Calculated properties

a mean-field microkinetic model on optB88-vdW//rev-vdW-DF2 (worse than guessing on published processes) run on thermal ALD of NiSi on Ni/Si-terminated NiSi(010) (axes b < a < c) from Ni(Me-amd)2, then SiH3N(CH3)2, doses: 10 Pa for 2 s then 100 Pa for 10 s, with 5 s purges, Me-amd: N,N'-dimethylacetamidinate (remark: this model missed its lab check; growth from the precursor alone may be false; the precursor already loosens a ligand as it lands; the model has no sink for the precursor's carbon, so any that stays limits growth; saturation is unsure, as dense layers rebuild the surface; self-limited growth, with solid Si3N4 favoured; not yet steady) finished: net Ni atom uptake per ALD cycle at 100 °C = 0.26 atoms/nm², net Si atom uptake per ALD cycle at 100 °C = 0.27 atoms/nm²
a mean-field microkinetic model on r2SCAN+rVV10//rev-vdW-DF2 (worse than guessing on published processes) run on thermal atomic layer deposition of Ni on Ni(111) with Ni[MeC(NMe)2]2 as precursor and (CH3)2NNH2 as co-reactant, doses: 10 Pa for 2 s then 100 Pa for 10 s, with 5 s purges, Me-amd: N,N'-dimethylacetamidinate (remark: this model missed its lab check; the model has no sink for the precursor's carbon, so any that stays limits growth; no growth of Ni, with solid C favoured; that may be false, as this functional puts deposition too far uphill) finished: net Ni atom uptake per ALD cycle at 100 °C = 0.00 atoms/nm², net Ni atom uptake per ALD cycle at 200 °C = 0.00 atoms/nm², net Ni atom uptake per ALD cycle at 300 °C = 0.00 atoms/nm², net Ni atom uptake per ALD cycle at 400 °C = 0.026 atoms/nm²
a mean-field microkinetic model on optB88-vdW//rev-vdW-DF2 (worse than guessing on published processes) run on thermally activated (plasma-free) ALD of NiSi2 on NiSi2(111) with Si termination, half-cycles in the order Ni(CH2CHCH2)2, SiH2I2, doses: 10 Pa for 2 s then 100 Pa for 10 s, with 5 s purges (remark: this model missed its lab check; growth from the precursor alone may be false; the model has no sink for the precursor's carbon, so any that stays limits growth; saturation is unsure, as dense layers rebuild the surface; no growth of NiSi2, with solid C favoured; that may be false, as this functional puts deposition too far uphill) finished: net Ni atom uptake per ALD cycle at 200 °C = 0.040 atoms/nm², net Si atom uptake per ALD cycle at 200 °C = 0.00 atoms/nm²